Calculated properties

crystal  space group  system  theory  remark  calculated band gap [eV]  experimental value
monoclinic Sc₄AlInN₆(010) surface  C2/m  4.7 Å film  LDA  -  0.00  -
orthorhombic Cr₃B₄(100) surface  Immm  4.3 Å film  PBEsol  doubtful  0.00  bulk Cr3B4 (Immm): band gap 0 eV (metallic, no gap)
ZB InP  -  -  PBE  -  0.66  band gap 1.35 eV (cubic (-43m))
tetragonal ordered Na₀.₅Li₀.₅H  P4/mmm  -  HSE06@PBE  -  4.71  -